{"formula": "Cu4Sn", "sg": "I4/m", "case": "under biaxial strain of +0.8% in the (001) plane", "xc": "PBEsol", "cell volume per atom [Å^3/atom]": 13}
{"formula": "Hf3TaO", "sg": "Pm-3m", "case": "uniaxial strain ε = +4.5% along [110]", "xc": "AM05", "cell volume per atom [Å^3/atom]": 17}